InTi2C MAX phase by r²SCAN => formation energy per atom -0.8 eV per atom
ZnCd3Te4 (I-42m) by r2SCAN+rVV10 => formation energy per atom -0.5 eV per atom